Simulation summary

Formula & Symmetry & Theory & Result \\
\hline
Na$_2$MgCl$_4$ & Cmmm, No. 65 & PBEsol & volume 24.1 Å³/atom \\
ordered WTiGe$_{1.5}$Si$_{2.5}$ & P4mm, No. 99 & WC & computed band gap 0.00 eV \\